formula & space group & system & method & remark & result \\
\hline
BaSbSe$_2$F & P2$_1$/c & substitutional sodium on the barium site (Na$_\text{Ba}$), sublattice concentration 1/8 & rVV10 & - & computed widest band gap in the vicinity of the Fermi level 0.853 eV; computed electronic gap between occupied and empty levels 0.000 eV \\
Ti$_4$SnSiN$_2$ & P-6m2 & neutral antisite silicon on the tin sublattice (Si$_\text{Sn}$), 32-atom supercell, referenced to the pure elements & r2SCAN+SOC & - & defect formation energy -0.37 eV \\
In$_5$P$_3$As$_2$ & R-3m & (11-20) face, 5.8 Å thick layer & r2SCAN meta-GGA & - & E$_{surf}$ 0.65 J m⁻² \\
PdAsO4 & I41md & (110) surface, 6.9 Å film & DFT-LDA & doubtful: it includes the strain energy of another functional's geometry & E$_{surf}$ 0.83 J m⁻² \\
InNiSb & F-43m & neutral antisite antimony on the nickel sublattice (Sb$_\text{Ni}$), supercell of 24 atoms & SG4 & doubtful & mean density of states in a window of roughly ±0.4 eV centred on E$_F$ 0.449 states/eV per atom \\
BaHfAs2 & P63/mmc & neutral Hf interstitial, 32-atom cell, from the pure elements & DFT (PBEsol) & - & defect formation energy 1.87 eV \\
TiNbCo$_5$Al & P4/mmm & - & r2SCAN meta-GGA & - & mean density of states in a window of roughly ±0.4 eV centred on E$_F$ 0.440 states/eV per atom; spin polarization near E$_F$ -10.70 %; maximum spin magnetic moment on a single atom 1.276 Bohr magnetons \\
Sn$_3$GeSi$_6$ & R3m & substitutional indium on the tin site (In$_\text{Sn}$) (site 2 of 3), sublattice concentration 1/12 & r2SCAN+rVV10 & - & substitution energy E$_{sub}$ 0.26 eV \\
Ag$_7$Cu$_3$ & P4mm & - & HSE06 hybrid DFT & doubtful: it includes the strain energy of another functional's geometry & formation energy from the elements 0.05 eV per atom \\
Ta$_2$PdS$_6$ & C2/m & substitutional tellurium on the sulfur site (Te$_\text{S}$) (site 2 of 3), sublattice concentration 1/18 & r2SCAN meta-GGA & doubtful: it includes the strain energy of another functional's geometry & substitution energy E$_{sub}$ 1.06 eV \\
CaTi$_3$Bi$_4$ & Fmmm & substitutional tantalum on the titanium site (Ta$_\text{Ti}$) (site 2 of 2), sublattice concentration 1/12 & r2SCAN meta-GGA & - & substitution energy E$_{sub}$ 0.99 eV \\
Ni$_2$AuGa & - & (100) film, film thickness ~9 Å, plane indexed on the ordered lattice & DFT (PBEsol) & - & E$_{vac}$ − E$_F$ 4.50 eV \\
Y$_2$CuAl$_3$ & Cm & - & vdW-DF3-opt1 & doubtful: it includes the strain energy of another functional's geometry & formation energy from the elements -0.50 eV per atom \\
Ru$_2$Al$_3$ & I4/mmm & substitutional lithium on the ruthenium site (Li$_\text{Ru}$), dopant: Li, 5.56% & DFT (PBEsol) & - & mean density of states in a window of roughly ±0.4 eV centred on E$_F$ 0.316 states/eV per atom \\
Nb$_8$RuIr$_3$Co$_{12}$ & R-3m & - & DFT (PBEsol) & - & atomic volume 13.1 Å³/atom \\
Co$_2$NiCu$_2$ & R-3m & (10-11) face, 6.4 Å thick layer & DFT (PBEsol) & - & E$_{surf}$ 2.46 J m⁻² \\